[PBEsol] hexagonal zinc monoselenide, +0.75% (0001) biaxial strain: theoretical smallest direct gap = 1.262 eV; vs expt.: unstrained ZnSe (wurtzite, P63mc): band gap = 2.8 eV
[HSE06@PBE] BaSnP2O8 (space group C2/m), ε_[001] = +0.8%, uniaxial: theoretical smallest direct gap = 5.964 eV; vs expt.: unstrained BaSnP2O8 (C2/m): optical gap = 3.65 eV (UV absorption edge, UV-Vis absorption)